First-principles data

formula, space group, theory, remark, result
double perovskite ScNaCs₂F₆, -, r2SCAN shifted to the HSE06 gap, -, n∞ 1.50; high-frequency dielectric constant ε∞ 2.26; refractive index at 589 nm 1.51; constringence 90; threshold energy for direct absorption of 1 per micrometer 9.46 eV; calculated absorption threshold measured from the band-gap energy 0.02 eV
NbMoZn4, F-43m, r2SCAN, -, Nb 4d projected DOS at the Fermi level (states/eV per Nb atom) 0.58; Mo 4d projected DOS at the Fermi level (states/eV per Mo atom) 0.86; Zn 3d projected DOS at the Fermi level (states/eV per Zn atom) 0.018
TlKRb₂Br₆, No. 14, r2SCAN+rVV10, -, nearest-neighbour Tl–Br distance 2.74 Å; nearest-neighbour K–Br distance 3.14 Å; nearest-neighbour Rb–Br distance 3.40 Å
RhNiCaP₂, No. 119, r2SCAN, -, B0 134 GPa
SnScRbBr₆, No. 149, r2SCAN+rVV10 shifted to the HSE06 gap, -, "threshold energy for direct absorption of 1 per micrometer 3.63 eV; calculated absorption threshold measured from the band-gap energy 0.03 eV; threshold energy for direct absorption of 10 per micrometer 3.63 eV; linear absorption coefficient (direct transitions, 589 nm) 0.00 per μm; η_max of an ideal 0.5 μm thick solar cell (direct transitions only) 0.8 %"
C₆H₄PbS₂, No. 14, r2SCAN+rVV10, -, electron effective mass m* 0.64 m0
C₁₂H₁₀ClNO₂Ru, No. 2, r2SCAN+rVV10 shifted to the HSE06 gap, -, n∞ 1.90; high-frequency dielectric constant ε∞ 3.60; refractive index at 589 nm 1.96; Δn(λ → ∞) 0.256; Δn(589 nm) 0.299; constringence 20
SnInS₂Br, No. 11, r2SCAN+rVV10, -, mh* along b 0.92 m0; hole eff. mass (8° from [101̄]) 1.9 m0; hole eff. mass (5° from [101]) 6.8 m0
1T-PtS₂, -, r2SCAN+rVV10, -, Pugh's ratio B/G 1.41; longitudinal sound velocity 3.55 km s⁻¹; shear sound velocity 2.14 km s⁻¹; average speed of sound 2.37 km s⁻¹; Debye temperature TD 266 K; minimum lattice thermal conductivity 0.62 W m⁻¹ K⁻¹
Pd₆CoMg, No. 123, r2SCAN, -, modulus of rigidity 45.7 GPa; E 125 GPa; lateral contraction ratio ν 0.37; density 10.2 g/cm^3; modulus of hydrostatic compression 155 GPa; universal elastic anisotropy index 2.2
BiPbF₅, No. 1, r2SCAN, -, atomic volume 14.8 Å³/atom
Mn₄Zr₃Ge₄, No. 71, r2SCAN, -, elastic stiffness constant C11 212 GPa; elastic stiffness constant C12 81.3 GPa; elastic stiffness constant C13 65.2 GPa; elastic stiffness constant C22 158 GPa; elastic stiffness constant C23 52.3 GPa; elastic stiffness constant C33 238 GPa
CuAgCa₂F₈, No. 2, r2SCAN, -, hole eff. mass (12° from a) 15 m0; hole mass 14° off the c-axis 18 m0
Eu₇H₁₂Br₂, No. 174, r2SCAN, -, m*_DOS (electrons) 4.3 m0; effective density of states in the conduction band at 300 K 2.2e+20 cm^-3; energy offset of the next same-spin conduction band 0.02 eV; spin splitting between the conduction band edges 0.62 eV; density of states effective mass of holes 45 m0; effective density of states in the valence band at 300 K 7.5e+21 cm^-3
K₂CaCu₆O₁₈As₄, No. 5, r2SCAN+U, -, spin splitting between the valence band edges 0.28 eV; opposite-spin CBM relative to the overall CBM 0.05 eV
AgIrLa₂, No. 62, r2SCAN, -, La 5d projected DOS at the Fermi level (states/eV per La atom) 0.99; La 4f projected DOS at the Fermi level (states/eV per La atom) 0.077; Ir 5d projected DOS at the Fermi level (states/eV per Ir atom) 0.20; Ag 4d projected DOS at the Fermi level (states/eV per Ag atom) 0.046
Sr4PtAg, P4/mmm, r2SCAN, -, reflectance at 450 nm 63 %; reflectance at 550 nm 80 %; reflectance at 633 nm 73 %; reflectance at 650 nm 71 %
Sr2InUO6, P21/c, r2SCAN+U shifted to the HSE06 gap, -, "refractive index (589 nm, 18° from c) 1.98; refractive index nb at 589 nm 1.99; refractive index n at 17° from [100] (λ = 589 nm) 2.00"
Pd₂Pa₃Si₄, No. 12, r2SCAN, -, avg. Bader vol. (Pa) 21.0 Å³; avg. Bader vol. (Pd) 20.1 Å³; avg. Bader vol. (Si) 17.4 Å³
Ni₄MgP₃, No. 123, r2SCAN, "metallic, and in good metals electrons carry most of the heat", Pugh's ratio B/G 2.85; longitudinal sound velocity 6.42 km s⁻¹; shear sound velocity 3.14 km s⁻¹; average speed of sound 3.53 km s⁻¹; Debye temperature TD 452 K; minimum lattice thermal conductivity 1.3 W m⁻¹ K⁻¹
Ru₃CaB₂, No. 191, r2SCAN, -, mean net atomic charge of Ca from Bader analysis 1.33 e; mean net atomic charge of Ru from Bader analysis -0.25 e; mean net atomic charge of B from Bader analysis -0.29 e
ScPdB4, Pbam, r2SCAN, -, CIELAB lightness L* 70; CIELAB a* 1; CIELAB b* -2; colour coordinate C* (CIELAB) 2
PbSn4S8, R-3m, HSE06, -, calculated Eg^SOC 0.00 eV
Mo₈Zr₃Sc, No. 160, r2SCAN, "metallic, and in good metals electrons carry most of the heat", Pugh's ratio B/G 3.05; longitudinal sound velocity 5.75 km s⁻¹; shear sound velocity 2.75 km s⁻¹; average speed of sound 3.09 km s⁻¹; Debye temperature TD 350 K; minimum lattice thermal conductivity 0.90 W m⁻¹ K⁻¹